Calculated properties

Compound; Symmetry; Case; Functional; Remark; Result; experiment
tetragonal Co3 Fe1; #123; -; r²SCAN; -; "average DOS within approximately ±0.2 eV of the Fermi level 0.631 states/eV per atom; mean Fermi speed 4.224 10⁵ m/s; spin polarization P close to the Fermi level -63.34 %; highest spin magnetic moment among all atomic sites 2.833 μB"; -
orthorhombic Mn1 Pt1 Te2; #51; -1% uniaxial strain parallel to [100]; r²SCAN; doubtful: it relaxed to a cell whose proportions differ from the given one's by over 8%; "average DOS within approximately ±0.2 eV of the Fermi level 0.559 states/eV per atom; spin polarization P close to the Fermi level -14.92 %; highest spin magnetic moment among all atomic sites 4.190 μB; strain energy Es 0.199 meV atom⁻¹; σ (uniaxial, tension positive) -0.217 GPa"; -
rock-salt TiN; Fm-3m; on the lattice of GaN; GGA-PBEsol; -; "average DOS within approximately ±0.2 eV of the Fermi level 0.408 states/eV per atom; mean Fermi speed 7.222 10⁵ m/s; Voigt–Reuss–Hill shear modulus 194.9 GPa; VRH Young's modulus 476.7 GPa; C11 608.4 GPa; C12 125.5 GPa"; "unstrained TiN (Fm-3m): Young's modulus 450 GPa (298 K); unstrained TiN (cubic, Fm-3m): shear modulus 192 GPa, C11 625 GPa, C12 171 GPa"
rhombohedral Al4 Ni3 Pt1; #146; +1% uniaxial deformation along [0001], cell otherwise fixed; GGA-PBEsol; -; "average DOS within approximately ±0.2 eV of the Fermi level 0.262 states/eV per atom; strain energy Es 1.036 meV atom⁻¹; σ (uniaxial, tension positive) 2.696 GPa"; -
rhombohedral Bi; R-3m; -; revPBE+D3(BJ); doubtful: the k-mesh, or the interpolation on it, may be too coarse; average DOS within approximately ±0.2 eV of the Fermi level 0.058 states/eV per atom; -
tetragonal Hf2 Mo3 N5; #139; -; LDA; -; average DOS within approximately ±0.2 eV of the Fermi level 0.464 states/eV per atom; -
orthorhombic Cu5 Ni1 Sn2; #25; +1.2% uniaxial strain parallel to [001]; LDA; -; "average DOS within approximately ±0.2 eV of the Fermi level 0.333 states/eV per atom; σ (uniaxial, tension positive) 0.962 GPa"; -
PbZn2SSe2; P-3m1; -; r²SCAN+rVV10; -; average DOS within approximately ±0.2 eV of the Fermi level 0.040 states/eV per atom; -
rhombohedral Ag1 Mg1; #166; (0001) biaxial strain, ε = -4.5%; PBEsol+SOC; -; average DOS within approximately ±0.2 eV of the Fermi level 0.307 states/eV per atom; -
trigonal C1 O1 Tl2; #156; -; optB86b-vdW; -; "average DOS within approximately ±0.2 eV of the Fermi level 0.225 states/eV per atom; mean Fermi speed 4.252 10⁵ m/s"; -
tetragonal C2 Ge1 Pb3; #119; -; revTPSS; -; average DOS within approximately ±0.2 eV of the Fermi level 0.247 states/eV per atom; -
Se4 Sn1 Zr1; -; two-dimensional crystal; GGA-PBEsol; -; average DOS within approximately ±0.2 eV of the Fermi level 0.199 states/eV per atom; -
PdPtAsI; P3m1; -; GGA-PBE; -; "average DOS within approximately ±0.2 eV of the Fermi level 0.634 states/eV per atom; mean Fermi speed 3.421 10⁵ m/s"; -
monoclinic Ti1 W7; #10; -; GGA-PBE; -; average DOS within approximately ±0.2 eV of the Fermi level 0.462 states/eV per atom; -
Bi2 Cl1 Hf1 I1 Zr1; -; two-dimensional crystal; r²SCAN; -; average DOS within approximately ±0.2 eV of the Fermi level 0.418 states/eV per atom; -
tetragonal CsO2; I4/mmm; +2% biaxial strain in the (001) plane, other dimensions held; AM05; -; "average DOS within approximately ±0.2 eV of the Fermi level 2.340 states/eV per atom; mean Fermi speed 0.897 10⁵ m/s; strain energy Es 1.544 meV atom⁻¹; half-trace of the in-plane stress tensor (compression negative) 0.777 GPa"; -
TiMoS4; Pm; -; r²SCAN+rVV10; -; average DOS within approximately ±0.2 eV of the Fermi level 0.519 states/eV per atom; -
L11 NiCu; -; -; GGA-PBE; doubtful; average DOS within approximately ±0.2 eV of the Fermi level 0.903 states/eV per atom; -
tetragonal Cu1 O4 Sm1 Y1; #107; at the lattice parameters of LaSmCuO4; GGA-PBE; -; "average DOS within approximately ±0.2 eV of the Fermi level 0.796 states/eV per atom; spin polarization P close to the Fermi level 87.19 %; highest spin magnetic moment among all atomic sites 4.968 μB"; -
tetragonal Hg1 N2 Ti2; #99; at 15 GPa; GGA-PBE; -; average DOS within approximately ±0.2 eV of the Fermi level 0.397 states/eV per atom; -
hexagonal Mo1 Re1 S4; #187; -; rev-vdW-DF2; -; "average DOS within approximately ±0.2 eV of the Fermi level 0.569 states/eV per atom; spin polarization P close to the Fermi level 11.68 %; highest spin magnetic moment among all atomic sites 0.315 μB"; -
trigonal C2 Hf1 N2 Ta3; #156; -2.4% uniaxial strain parallel to [0001]; SCAN; -; average DOS within approximately ±0.2 eV of the Fermi level 0.359 states/eV per atom; -
NaCl-type CdSe; -; -; LDA; doubtful; average DOS within approximately ±0.2 eV of the Fermi level 0.219 states/eV per atom; -
Ag2In2Bi; Cm; on the lattice of Ag2In2Sn; GGA-PBEsol; doubtful: the k-mesh, or the interpolation on it, may be too coarse; average DOS within approximately ±0.2 eV of the Fermi level 0.358 states/eV per atom; -
rhombohedral C1 Hf2 Si1; #166; at 8 GPa; r²SCAN; -; average DOS within approximately ±0.2 eV of the Fermi level 0.300 states/eV per atom; -
B2 WMo; Pm-3m; -; SCAN; -; "average DOS within approximately ±0.2 eV of the Fermi level 0.454 states/eV per atom; mean Fermi speed 6.792 10⁵ m/s; free-carrier plasma energy averaged over all directions 7.403 eV; orientation-averaged ρλ product 7.187 10⁻¹⁶ Ω m²"; -
hexagonal Cu1 In2 O6 Sn1; #187; (0001) biaxial strain, ε = +0.5%; r²SCAN; -; "average DOS within approximately ±0.2 eV of the Fermi level 0.089 states/eV per atom; spin polarization P close to the Fermi level -53.71 %; highest spin magnetic moment among all atomic sites 0.710 μB; strain energy Es 0.385 meV atom⁻¹; half-trace of the in-plane stress tensor (compression negative) 1.227 GPa"; -
tetragonal Mo5 Ti1; #123; +2% uniaxial deformation along [100], cell otherwise fixed; GGA-PBE; doubtful: the k-mesh, or the interpolation on it, may be too coarse; average DOS within approximately ±0.2 eV of the Fermi level 0.563 states/eV per atom; -
tetragonal Co3 Fe2 Ga1; #123; (100) in-plane biaxial strain of +3%, no out-of-plane cell relaxation; GGA-PBEsol; -; "average DOS within approximately ±0.2 eV of the Fermi level 0.485 states/eV per atom; spin polarization P close to the Fermi level -24.73 %; highest spin magnetic moment among all atomic sites 2.789 μB; half-trace of the in-plane stress tensor (compression negative) 11.61 GPa"; -
Hf2MoN3; P-3m1; +2.4% biaxial strain in the (0001) plane, other dimensions held; r²SCAN; -; "average DOS within approximately ±0.2 eV of the Fermi level 0.469 states/eV per atom; half-trace of the in-plane stress tensor (compression negative) 11.86 GPa"; -
trigonal C1 Ge2 Pb1 Si2; #156; (0001) biaxial strain, ε = -1.6%; rVV10; -; "average DOS within approximately ±0.2 eV of the Fermi level 0.290 states/eV per atom; half-trace of the in-plane stress tensor (compression negative) -2.130 GPa"; -
Sr2CuO2Br2; I4/mmm; -; PBE+D3(BJ); -; average DOS within approximately ±0.2 eV of the Fermi level 0.131 states/eV per atom; -